When the Si_Ga–Li_Ga center in β-gallium sesquioxide (C2/m) (charge 0, at a 4-fold site of Ga, C1 symmetry, local vibrational mode: the 2nd highest of 3, mainly a stretch of O-Si) is calculated with RPBE at r²SCAN's lattice (remark: its lab check passed, but had no case like this), the ω_harm is 849 cm^-1.

When the etch step (*Si)3SiCl + H2O(g) → (*Si)2SiCl(OH) + *SiH (H2O breaking the Si-Si back bond) on Si(111), with one Cl on each top Si atom (1.15 nm² cell) is calculated with RPBE//r²SCAN+rVV10 (remark: not checked against measurements), the pre-reaction adsorption energy (negative = favorable) is 0.06 eV and the E_rxn (product minus isolated reactants) is 1.23 eV.

We ran r²SCAN ΔSCF on r²SCAN+rVV10 geometries on a C atom (in CH3; bonded to 3 H, and to 3 Rh of the surface; one of 2 alike) of the adsorbed product of the step AlMe2* → AlMe* + Me* (earlier: AlMe3 monomer dissociates at its bond to Me) on clean Rh(111) (adsorption density 1.01 nm⁻²) (remark: its lab check passed, but had no case like this; the product may have lower forms) and found that its C 1s binding energy (referenced to the Fermi level, calibrated to one measured line) is 284.04 eV.

We ran r²SCAN on the Mg_Si–As_Si center in 4H-carborundum (P63mc) (4H polytype, charge -1, C1 symmetry, local vibrational mode: the 4th highest of 5, mostly of atoms other than the defect's Mg, in a phonon gap) (remark: the structure may be metastable in r2SCAN) and found that its kinetic energy fraction of the mode localized on a C neighbor at 2.07 Å from the defect Mg is 0.35, its kinetic energy fraction of the mode localized on a C neighbor at 2.09 Å from the defect Mg is 0.18, its mode kinetic energy fraction on the defect Mg is 0.07 and its kinetic energy fraction of the mode localized on a C neighbor at 2.06 Å from the defect Mg is 0.05.